{"compound": "C12H14CdCl4N2", "space_group": "P21/c", "method": "DFT (r2SCAN)", "r2SCAN gap without the coupling [eV]": 3.64}
{"compound": "TiZnGa2", "space_group": "P4/mmm", "method": "DFT (r2SCAN)", "elastic constant (C11) [GPa]": 224, "elastic constant (C12) [GPa]": 60.5, "elastic constant (C13) [GPa]": 64.5, "elastic constant (C33) [GPa]": 229, "elastic constant (C44) [GPa]": 70.9, "elastic constant (C66) [GPa]": 83.7}
{"compound": "ScIrF₆", "space_group": "R3̄", "method": "DFT (r2SCAN)", "electron density of states mass [m_e]": 9.1, "effective density of conduction states at 300 K [per cm³]": 6.9e+20, "distance to the next conduction band [eV]": 0.00, "hole mass [m_e]": 12, "hole density of states mass [m_e]": 21, "effective density of valence states at 300 K [per cm³]": 2.4e+21}
{"compound": "Mn4GeSe8", "space_group": "F-43m", "method": "DFT (r2SCAN)", "bulk modulus [GPa]": 46}
{"compound": "Ba₄AuSe₃", "space_group": "Pm3̄m", "method": "r²SCAN+rVV10", "reflectance (450 nm) [%]": 23, "reflectance (550 nm) [%]": 18, "reflectance (633 nm) [%]": 16, "reflectance (650 nm) [%]": 16}
{"compound": "TlPbMnCl₆", "space_group": "P1", "method": "r²SCAN+U+rVV10", "hole mass (at 19° from [10−1]) [m_e]": 2.3, "hole mass (at 22° from b) [m_e]": 8.2, "hole mass (at 21° from [1−11]) [m_e]": 12}
{"compound": "KIrAsO₆", "space_group": "P312", "method": "r²SCAN shifted to the HSE06 gap", "calculated onset above band gap [eV]": 0.02, "onset of direct absorption at 10 per μm [eV]": 1.92, "direct absorption at 589 nm [per μm]": 11, "efficiency of an ideal solar cell 0.5 μm thick by direct absorption [%]": 29.6}
{"compound": "Ba₂VO₃(PO₄)", "space_group": "Cm", "method": "DFT (r2SCAN)", "nearest neighbours (P–O) [Å]": 1.52, "nearest neighbours (V–O) [Å]": 1.67, "nearest neighbours (Ba–O) [Å]": 2.64}
{"compound": "Lu₂PoO₂", "space_group": "I4/mmm", "method": "r²SCAN shifted to the HSE06 gap", "refractive index at 589 nm (across c)": 3.49, "refractive index at 589 nm (along c)": 2.63}
{"compound": "HfZrSbP", "space_group": "P3̄m1", "method": "DFT (r2SCAN)", "states at Fermi level with spin-orbit coupling [per eV per atom]": 0.22}
{"compound": "C₁₆H₂₄Mn₂N₂O₁₀", "space_group": "P1̄", "method": "r²SCAN+rVV10", "mean spins with what they induce (Mn) [μB]": 5}
{"compound": "NaCuPO4", "space_group": "P21/c", "method": "DFT (r2SCAN)", "gap slope with pressure [meV/GPa]": -17.3, "calculated gap slope with log volume [eV]": 1.43, "calculated least direct gap slope with log volume [eV]": 1.42, "log moment slope with log volume": 0.06, "hydrostatic bulk modulus [GPa]": 82.7}